With PBEsol, we obtain for the (100) surface of Y4ScSb5 in I4/m (14.4 Å film) an E<sub>vac</sub> − E<sub>F</sub> of 4.19 eV.
With PET-OMat-S (machine-learned potential), we obtain for a Sn atom occupying a Sb lattice site in Ga<sub>5</sub>PAs<sub>3</sub>Sb in Cm, monoclinic (1/5 substitution) a substitution energy E<sub>sub</sub> of 0.65 eV.
Calculations on a Sb atom occupying a Ge lattice site (site 9 of 9) in Sn<sub>7</sub>Ge<sub>9</sub> in P1, triclinic (1/18 substitution) with r²SCAN yield an a-axis lattice constant of 4.333 Å, a lattice constant b of 7.469 Å, a c-axis lattice parameter of 14.80 Å, an avg. dopant–NN distance (4 neighbors) of 2.817 Å and an atomic volume change ΔΩ/Ω<sub>0</sub> of 1.970 %.
With HSE06, we obtain for BiGaPt<sub>2</sub>Hf<sub>2</sub> in I-42d, tetragonal a mass per unit volume of 13.53 g/cm^3, an average nearest-neighbor distance ⟨d<sub>NN</sub>⟩ of 2.674 Å, an a-axis lattice constant of 6.323 Å, a c-axis lattice parameter of 12.59 Å and an average bond length from Hf to its 10 closest atoms of 2.989 Å.
With r²SCAN+rVV10, we obtain for a (100) slab of NiSr<sub>2</sub>H<sub>5</sub> in I4mm, tetragonal (film thickness 5.2 Å) a γ<sub>surf</sub> of 0.86 J/m2.
With rVV10, we obtain for a (100) slab of Al<sub>2</sub>Ag<sub>2</sub>SSe<sub>3</sub> in C2, monoclinic (film thickness 5.4 Å) an ionisation energy of 6.12 eV.
Calculations on a Sb atom occupying a Sn lattice site in SnZnBa<sub>2</sub> in P2<sub>1</sub>/m, monoclinic (1/8 substitution) with r²SCAN+SOC (remark: doubtful: it includes the strain energy of another functional's geometry) yield a substitution energy E<sub>sub</sub> of -0.90 eV.
Calculations on Al<sub>5</sub>As<sub>2</sub>Sb<sub>3</sub> in R3m, rhombohedral with PET-OMAD-S (machine-learned potential) yield an incompressibility of 55 GPa.
Calculations on Ga<sub>5</sub>InN<sub>5</sub>As in Cm, monoclinic with r²SCAN+D3(BJ)+SOC yield an electronic density of states near the Fermi level (within about 0.4 eV) of 0.043 states/eV per atom.
Calculations on neutral antisite Cr on the Ti sublattice in TiCrAgS<sub>4</sub> in P2/m, monoclinic (vs. pure elements, 28 atoms/cell) with PET-OMat-S (machine-learned potential) yield an energy of formation of 2.10 eV.
With PBEsol, we obtain for Zr<sub>4</sub>Mg<sub>3</sub> in P6<sub>3</sub>/m, hexagonal an electronic density of states near the Fermi level (within about 0.4 eV) of 0.883 states/eV per atom, a modulus of rigidity (Hill average) of 36.31 GPa, a Hill Young's modulus E<sub>H</sub> of 93.24 GPa, a c<sub>11</sub> of 123.5 GPa, a c<sub>12</sub> of 51.55 GPa and a c<sub>13</sub> of 39.43 GPa.
Calculations on In<sub>6</sub>Ag<sub>3</sub>Sr<sub>2</sub> in P-62m, hexagonal with PET-MAD-S 1.6 (machine-learned potential) yield an incompressibility of 50 GPa.
With HSE06, we obtain for the (111) surface of vacancy-ordered double perovskite Cs2TeBr6 in Fm-3m (12.6 Å film) a γ<sub>surf</sub> of 0.05 J/m2.
With r²SCAN, we obtain for a neutral C self-interstitial in Zr<sub>8</sub>C<sub>3</sub>N<sub>2</sub> in C2/m, monoclinic (vs. pure elements, 26 atoms/cell) an energy of formation of -2.34 eV.
With rev-vdW-DF2, we obtain for a nanosheet of ZnSnS<sub>2</sub> in Cm, monoclinic (number of layers: 2) (remark: doubtful) an ionisation energy of 5.99 eV.
Calculations on a (100) slab of Ga<sub>2</sub>In<sub>3</sub>As<sub>2</sub>Sb<sub>3</sub> in I-4m2, tetragonal (film thickness 4.4 Å) with HSE06 yield an ionisation energy of 4.98 eV.